DFT results

Compound & Symmetry & Functional & Remark & Result \\
\hline
TiNbPt$_{14}$ & P-1, triclinic & SevenNet-0 (machine-learned potential) & - & formation energy -0.42 eV per atom \\
MoRhCoCu & F-43m, cubic & r2SCAN-L & not the ground state & density of states within about 0.2 eV of the Fermi level 0.724 states/eV per atom; mean Fermi velocity 2.145 10⁵ m/s; spin polarisation near the Fermi level 70.92 %; largest spin moment on one atom 1.162 μB \\